Compound  Space group  Theory  Remark  Result
SnCaBa  Pnma  Kwant, on bands from HSE06 with spin-orbit coupling  -  peak forward tunnelling current 2.5 log₁₀ of A/cm²; tunnelling resistance at zero bias -4.5 log₁₀ of Ω cm²; tunnelling current at a reverse bias of 0.3 V 5.8 log₁₀ of A/cm²
Zn2PtO4  Imma  Kwant, on bands from HSE06 with spin-orbit coupling  or less, for an indirect gap, without phonons  peak forward tunnelling current -6 log₁₀ of A/cm²; tunnelling current at a reverse bias of 0.3 V -6 log₁₀ of A/cm²
In2TeSe4  I4/m  Kwant, on bands from HSE06 with spin-orbit coupling  or less, for an indirect gap, without phonons  peak forward tunnelling current -6 log₁₀ of A/cm²
Rb5CuO2S  P4/mmm  Kwant, on bands from HSE06 with spin-orbit coupling  or less  peak forward tunnelling current -6 log₁₀ of A/cm²
SnCa2GeN4  Pmn2_1  Kwant, on bands from HSE06 with spin-orbit coupling  -  peak forward tunnelling current -3.09 log₁₀ of A/cm²; tunnelling resistance at zero bias 1.3 log₁₀ of Ω cm²; tunnelling current at a reverse bias of 0.3 V 1.1 log₁₀ of A/cm²
AuSr2Sb  Fm-3m  Kwant, on bands from HSE06 with spin-orbit coupling  -  peak forward tunnelling current 2.8 log₁₀ of A/cm²; tunnelling resistance at zero bias -4.8 log₁₀ of Ω cm²; tunnelling current at a reverse bias of 0.3 V 5.56 log₁₀ of A/cm²
half-Heusler SnNiHf  -  Kwant, on bands from HSE06 with spin-orbit coupling  for an indirect gap, without phonons  peak forward tunnelling current -5.2 log₁₀ of A/cm²; tunnelling resistance at zero bias 3.11 log₁₀ of Ω cm²; tunnelling current at a reverse bias of 0.3 V -1.4 log₁₀ of A/cm²
In2SeS2  I4_1md  Kwant, on bands from HSE06 with spin-orbit coupling  -  peak forward tunnelling current -4.9 log₁₀ of A/cm²; tunnelling resistance at zero bias 3 log₁₀ of Ω cm²; tunnelling current at a reverse bias of 0.3 V -1.7 log₁₀ of A/cm²
Mg2OS  Pmmn  Kwant, on bands from HSE06 with spin-orbit coupling  or less  peak forward tunnelling current -6 log₁₀ of A/cm²; tunnelling current at a reverse bias of 0.3 V -6 log₁₀ of A/cm²